r²SCAN molecular dynamics gives the recoil ejection of SiH2 from the surface of H-terminated Si₀.₅Ge₀.₅(100)-(2×1) (one H per dimer atom) after addition of 0.8 HCl per nm² (T = 0 K, supercell area 1.22 nm², one trajectory following a 6.202 eV outward normal recoil of the whole SiH₂ species, with its Si atom 1.84 Å deeper than the topmost atom and 2 Si–Si bonds to the surface) a SiH₂ restoring force (t = 153.81 fs) of 0.06 eV/Å and a SiH₂ restoring force (t = 197.81 fs) of 0.03 eV/Å.